## Tl₂NbO₃F (space group No. 107), -1.5% uniaxial deformation along [100], cell otherwise fixed
M06-2X results
calculated smallest direct gap: 6.431 eV

## Sr₂Nb₂O₇ (space group No. 36), under biaxial strain of -3% in the (001) plane
DFT (PBEsol) results
remark: doubtful: the cell isn't fully relaxed
calculated smallest direct gap: 3.285 eV
experiment: unstrained Sr2Nb2O7 (layered perovskite, Cmc21): band gap = 3.9 eV